r2SCAN on r2SCAN+rVV10 geometries predicts that a Sb atom (in C5H14OSbSiTe; bonded to O and Te, and to O of the surface) of the adsorbed product of the step O-Sb(OEt)2* + Te(SiMe3)2 → O-Sb(OEt)(Te(SiMe3))* + SiMe3(OEt) (earlier: Sb(OEt)3 binds at O-H and loses OEt as EtOH) on hydroxylated α-cristobalite SiO2(101) (single silanols, 4.9 OH/nm²) (surface coverage 0.61 nm⁻²) (remark: the product may have lower forms; less sure, as electrons probably drifted into a level that the hole pulls down) has a final-state partial charge on Sb from Bader analysis, including the charge of the core hole of 1.64 e and an adsorbate's uptake of Bader electrons in response to core ionisation (overstates the charge transfer) of 0.20.

DFT (r2SCAN) predicts that a Sb atom occupying a Si lattice site (Sb(Si)) in titanium disilicide (Cmcm) (lowest-energy inequivalent site) has a Sb Bader charge of -0.51 e, a magnetic moment on the Sb atom of 0 μ_B, a relaxation volume of 11.9 Å³, a minimum Sb-Si distance of 2.65 Å and a minimum Sb-Ti distance of 2.72 Å.

DFT (r2SCAN) gives an extra antimony atom in organosilicate glass (SiCOH) with one methyl group per three Si (defect charge 0, ensemble average over cells) (remark: the glass is a bond-switching model) a q_Bader(Sb) at the migration saddle of 0.10 e, a transition-state total magnetic moment for migration of 1 μ_B, a distance from Sb to its nearest atom at the transition state of migration of 2.53 Å and a strain energy of the amorphous host at the migration saddle point of 1.44 eV.

DFT (r2SCAN) predicts that Sb on Hf's site in HfC (Fm-3m) has a Sb Bader charge of 1.77 e, a magnetic moment on the Sb atom of 0 μ_B, a relaxation volume of 1.4 Å³ and a minimum Sb-C distance of 2.32 Å.